Simulation summary

Within hybrid DFT (HSE06), Al3 As3 In1 Sb1 (P3m1, trigonal) (+1.5% biaxial strain in the (10-10) plane) is found to have a volume of 26.3 Å³ per atom.
vanadium monoselenide (P6_3/mmc, hexagonal) (+1% uniaxial strain along [0001]) was studied in DFT (r2SCAN) (remark: not the ground state), where its mean transverse strain equals -0.266 %.
H2 I4 K1 Rb1 (I422, tetragonal) was studied in DFT (r2SCAN), where its formation energy equals -0.98 eV per atom.
C1 Mo3 N3 Zr1 (P3m1, trigonal) was studied in DFT-PBEsol (remark: without LO-TO splitting), where its highest zone-center phonon equals 675 cm⁻¹.